DFT results

[r2SCAN+SOC] Pt₂Te(0001) surface (space group No. 194), 17.4 Å thick film: density of states within about 0.2 eV of the Fermi energy = 0.392 states/eV per atom
[LDA] ordered Zr₀.₆₂₅Ti₀.₃₇₅N (space group No. 123), phosphorus dopant on a nitrogen site (PN) (site 2 of 5), 12.5% P doping: density of states within about 0.4 eV of the Fermi energy = 0.430 states/eV per atom
[r2SCAN+SOC] BaMgAu (space group P4/nmm), (101) surface, 4.0 Å film: work function = 2.95 eV
[PBEsol+DMFT] NbMnFeAl (space group F-43m), V substituting for Nb, 1 in 8: largest long-lived d-shell local moment in the paramagnetic state = 1.501 μ_B, max. d-shell μ_inst = 2.406 μ_B
[r²SCAN] Cs₂KMoF₆ (space group No. 225), neutral cesium-site vacancy (VCs), 30-atom supercell: net spin magnetization integrated over the cell = 8 μ_B, maximum site-projected spin moment = 1.929 μ_B
[LMBJ] orthorhombic MgSiN₂ (space group No. 33), lutetium dopant on a magnesium site (LuMg), 1 out of 8: calculated width of the largest electronic gap close to EF = 4.458 eV, calculated energy of the lowest unoccupied state relative to the highest occupied state = 0.614 eV; vs experiment: undoped MgSiN2 (Pna21): band gap = 5.6 eV (X-ray emission and absorption)
[r²SCAN] ordered In₀.₅Ga₀.₅As₀.₆₂₅Sb₀.₃₇₅ (space group No. 38): cell length a = 4.276 Å, lattice constant b = 8.583 Å, c = 24.30 Å
[rev-vdW-DF2] MoPt₂Se₅Te (space group No. 8): ΔHf = -0.28 eV atom⁻¹